Calculated properties

Calculations on tetragonal Ga<sub>8</sub>Fe<sub>4</sub>Sc in I4/mmm with r2SCAN yield a maximum atomic magnetic moment μ<sub>max</sub> of 2.27 Bohr magnetons, a magnetisation μ<sub>0M</sub> of 0.51 T, an absolute value of the spin polarization at E<sub>F</sub> of 35 % and a ferromagnetic stabilization energy relative to the lowest competing magnetic order of 15 meV per magnetic atom. With r2SCAN+U, we obtain for NiCr2ZrO6 in P2/c a maximum atomic magnetic moment μ<sub>max</sub> of 2.40 Bohr magnetons, a magnetisation μ<sub>0M</sub> of 0.00 T and a ferromagnetic stabilization energy relative to the lowest competing magnetic order of -28 meV per magnetic atom. Calculations on orthorhombic Co<sub>2</sub>Mn<sub>3</sub>Dy in Cmmm with r2SCAN (remark: 4f moments left out) yield a maximum atomic magnetic moment μ<sub>max</sub> of 3.70 Bohr magnetons, a magnetisation μ<sub>0M</sub> of 0.58 T, an absolute value of the spin polarization at E<sub>F</sub> of 36 % and a ferromagnetic stabilization energy relative to the lowest competing magnetic order of -34 meV per magnetic atom. With r2SCAN, we obtain for trigonal W<sub>3</sub>Sr in P-3m1 (remark: the magnetic order is undecided) a maximum atomic magnetic moment μ<sub>max</sub> of 0.12 Bohr magnetons, a magnetisation μ<sub>0M</sub> of 0.00 T and an absolute value of the spin polarization at E<sub>F</sub> of 11 %.